DFT results

Formula	Symmetry	Functional	Result
Zr8C5	P4_332	r2SCAN	first-neighbor distance r(Zr–C) 2.27 Å
US4Cl	P-1	r²SCAN+rVV10	shortest S–S distance 2.03 Å; first-neighbor distance r(U–S) 2.69 Å; first-neighbor distance r(U–Cl) 2.89 Å
MgLa2C	P6_3/mmc	r2SCAN	first-neighbor distance r(La–C) 2.59 Å; shortest Mg–Mg distance 3.69 Å
C4H16B5NO11	P1	r²SCAN+rVV10	first-neighbor distance r(H–O) 0.98 Å; first-neighbor distance r(H–N) 1.02 Å; first-neighbor distance r(C–H) 1.09 Å; first-neighbor distance r(B–O) 1.35 Å; first-neighbor distance r(C–N) 1.50 Å
Zn2SrBa3	P4/mmm	r2SCAN	first-neighbor distance r(Ba–Zn) 3.48 Å; shortest Sr–Sr distance 4.14 Å
GaCuPd4	Cmmm	r2SCAN	first-neighbor distance r(Pd–Cu) 2.57 Å; first-neighbor distance r(Pd–Ga) 2.57 Å
CaTl2F8	C2/m	r2SCAN	first-neighbor distance r(Tl–F) 2.08 Å; first-neighbor distance r(Ca–F) 2.18 Å
Ni2LuSiH	Cmcm	r2SCAN	first-neighbor distance r(Ni–H) 1.67 Å; first-neighbor distance r(Ni–Si) 2.31 Å; first-neighbor distance r(Lu–H) 2.54 Å
RhNiHf4	I422	r2SCAN	first-neighbor distance r(Ni–Rh) 2.69 Å; first-neighbor distance r(Hf–Rh) 2.75 Å
Ni4Sn3Sb9	Cm	r2SCAN	first-neighbor distance r(Ni–Sb) 2.53 Å; first-neighbor distance r(Ni–Sn) 2.57 Å
Sn2HgMgAs4	I-4	r²SCAN+rVV10	first-neighbor distance r(Mg–As) 2.60 Å; first-neighbor distance r(Sn–As) 2.61 Å; first-neighbor distance r(Hg–As) 2.65 Å
NH6CuSe2O6Cl	Pnma	r2SCAN	first-neighbor distance r(H–O) 1.01 Å; first-neighbor distance r(N–H) 1.02 Å; first-neighbor distance r(Se–O) 1.70 Å; first-neighbor distance r(Cu–O) 1.94 Å; first-neighbor distance r(H–Cl) 2.18 Å
C16H8S3	Pmn2_1	r²SCAN+rVV10	first-neighbor distance r(C–H) 1.08 Å; shortest C–C distance 1.36 Å; first-neighbor distance r(C–S) 1.73 Å
Y5Fe	C2/m	r2SCAN	first-neighbor distance r(Y–Fe) 2.88 Å; shortest Y–Y distance 3.40 Å
Li4P3	Pnma	r2SCAN	shortest P–P distance 2.14 Å; first-neighbor distance r(Li–P) 2.44 Å
Ba2V3HP6O22	P-1	r²SCAN+U	first-neighbor distance r(H–O) 1.19 Å; first-neighbor distance r(P–O) 1.50 Å; first-neighbor distance r(V–O) 1.92 Å; first-neighbor distance r(Ba–O) 2.70 Å
NpY2K2O6	C2/m	r2SCAN	first-neighbor distance r(Np–O) 2.22 Å; first-neighbor distance r(Y–O) 2.26 Å; first-neighbor distance r(K–O) 2.84 Å
CeSbTe	P4/nmm	r²SCAN+rVV10	shortest Sb–Sb distance 3.09 Å; first-neighbor distance r(Ce–Te) 3.21 Å
SnRuTi	Pnma	r2SCAN	first-neighbor distance r(Ti–Ru) 2.55 Å; first-neighbor distance r(Ru–Sn) 2.67 Å
CaCu3P4O14	P2_1/c	r²SCAN+U	first-neighbor distance r(P–O) 1.51 Å; first-neighbor distance r(Cu–O) 1.95 Å; first-neighbor distance r(Ca–O) 2.38 Å
Zr3As	P4_2/n	r2SCAN	first-neighbor distance r(Zr–As) 2.75 Å
RbBrCl3	P1	r²SCAN+rVV10	shortest Cl–Cl distance 2.07 Å; first-neighbor distance r(Br–Cl) 2.33 Å; first-neighbor distance r(Rb–Cl) 3.25 Å
PtRuMg4Si2	P-6m2	r2SCAN	first-neighbor distance r(Pt–Si) 2.42 Å; first-neighbor distance r(Ru–Si) 2.42 Å; first-neighbor distance r(Mg–Ru) 2.82 Å; first-neighbor distance r(Mg–Pt) 2.84 Å
AuBiAgTe3	P2_1/m	r²SCAN+rVV10	first-neighbor distance r(Au–Te) 2.68 Å; first-neighbor distance r(Ag–Te) 2.83 Å; first-neighbor distance r(Bi–Te) 2.97 Å
PdNiLiO4	Imma	r²SCAN+U	first-neighbor distance r(Ni–O) 1.91 Å; first-neighbor distance r(Li–O) 1.93 Å; first-neighbor distance r(Pd–O) 2.00 Å
PtMoZr4	F-43m	r2SCAN	first-neighbor distance r(Zr–Pt) 2.69 Å; first-neighbor distance r(Zr–Mo) 2.97 Å
C3H5CuIN3S	P2_1/c	r²SCAN+rVV10	first-neighbor distance r(N–H) 1.02 Å; first-neighbor distance r(C–H) 1.08 Å; first-neighbor distance r(C–N) 1.30 Å; first-neighbor distance r(C–S) 1.70 Å; first-neighbor distance r(Cu–S) 2.29 Å; first-neighbor distance r(Cu–I) 2.60 Å
CoDy5Sb2	Pnma	r²SCAN+rVV10	first-neighbor distance r(Dy–Co) 2.67 Å; first-neighbor distance r(Dy–Sb) 3.08 Å
RhNi2S4	Imma	r2SCAN	first-neighbor distance r(Ni–S) 2.17 Å; first-neighbor distance r(Rh–S) 2.34 Å
Zn3Au4AgBa2	P-4m2	r2SCAN	first-neighbor distance r(Au–Zn) 2.59 Å; first-neighbor distance r(Ag–Au) 2.76 Å; first-neighbor distance r(Ba–Au) 3.47 Å
SnPtY2	P2_1/m	r2SCAN	first-neighbor distance r(Pt–Sn) 2.91 Å; first-neighbor distance r(Y–Pt) 2.92 Å
ZnCuYSi2	I-4m2	r2SCAN	shortest Si–Si distance 2.32 Å; first-neighbor distance r(Cu–Si) 2.43 Å; first-neighbor distance r(Zn–Si) 2.43 Å; first-neighbor distance r(Y–Si) 3.07 Å